Simulation summary

## strontium vanadium sulfide Sr₃V₂S₈ in R3̄m, rhombohedral
hybrid DFT (HSE06) results
calculated least direct gap: 2.10 eV
calculated band gap with spin-orbit coupling: 1.84 eV

## FrICl₆ in R3̄m, rhombohedral
r2SCAN+rVV10 results
distance to the next valence band: 0.23 eV

## C₁₅H₁₅Cl₂N₃O₄ in P1̄, triclinic
r2SCAN+rVV10 results
calculated band gap: 3.60 eV

## La4Bi2TeSe in P2/m
r2SCAN+rVV10 results
resistivity times mean free path along worst axis: 30.0 ×10⁻¹⁶ Ω m²

## AgCuSe3 in C2/c
DFT (r2SCAN) results
electrons per atom (filled shells, Ag 4d): 9.8
band centre from the Fermi level (filled shells, Ag 4d): -4.01 eV
electrons per atom (filled shells, Cu 3d): 9.7
band centre from the Fermi level (filled shells, Cu 3d): -2.57 eV
electrons per atom (filled shells, Se 4p): 4.4
band centre from the Fermi level (filled shells, Se 4p): -3.53 eV

## lanthanum bismuth nitride La₄Bi₂N in P2₁/m, monoclinic
r2SCAN+rVV10 results
magnetisation: 0.028 T
spin polarisation at Fermi level: 18 %

## CuSeO4·H2O in P-1
DFT (r2SCAN) results
electron density of states mass: 23 m_e
effective density of conduction states at 300 K: 2.7e+21 per cm³
distance to the next conduction band of its spin: 0.03 eV
hole mass: 9.5 m_e
hole density of states mass: 7.3 m_e
effective density of valence states at 300 K: 5e+20 per cm³

## strontium vanadium oxide Sr₃V₂O₆ in P1̄, triclinic
hybrid DFT (HSE06) results
sizes of the largest moments within atomic spheres (V): 1.51 μB

## chromic fluoride (CrF₃) in R3̄, rhombohedral
r2SCAN+U+rVV10 results
energy of formation: -2.94 eV per atom
measured: CrF3 (R-3c): formation enthalpy -265.2 kcal/mol (298 K)

## perovskite CrMn₂SbO₆
r2SCAN+U results
distance to the next valence band of its spin: 0.00 eV

## lanthanum osmium iodide La₆OsI₁₀ in P1̄, triclinic
r2SCAN+rVV10 shifted to the HSE06 gap results
refractive index at 589 nm (at 15° from c): 2.05
refractive index at 589 nm (at 17° from a): 2.18
refractive index at 589 nm (at 33° from b): 2.48

## Sc₄AsP₂Se in P2/m, monoclinic
DFT (r2SCAN) results
calculated band gap: 0.00 eV

## YMg4Pd in Pmma
DFT (r2SCAN) results
interband ε2 (3 eV): 7.0
interband ε2 (5 eV): 4.0

## ordered Sr₁.₅Ca₀.₅Mg in P4/mmm, tetragonal
DFT (r2SCAN) results
reflectance (450 nm): 56 %
reflectance (550 nm): 48 %
reflectance (633 nm): 57 %
reflectance (650 nm): 61 %

## intermetallic Zr₂RuRh in P4/mmm, tetragonal, 99Ru Mössbauer resonance
DFT (r2SCAN) results
isomer shift against Ru metal (Ru): -0.05 mm/s
quadrupole coupling (Ru): 0.07 mm/s
field gradient Vzz (Ru): 0.91 ×10²¹ V/m²
field gradient's asymmetry (Ru): 0.00

## intermetallic Sr₂Pd₃Au₄ in Fmmm, orthorhombic
DFT (r2SCAN) results
plasma frequency: 3.87 eV
rms Fermi velocity: 6.31 ×10⁵ m/s
resistivity times mean free path: 21.9 ×10⁻¹⁶ Ω m²
lowest plasma frequency: 3.36 eV
highest plasma frequency: 4.48 eV
resistivity times mean free path along best axis: 19.8 ×10⁻¹⁶ Ω m²